Computed values

| Compound | Symmetry | Case | Theory | Density of electronic states g(E) within roughly 0.2 eV on either side of the Fermi level [states/eV per atom] |
|---|---|---|---|---|
| TaVSe5 | I4mm | at 2 GPa | PBE | 0.638 |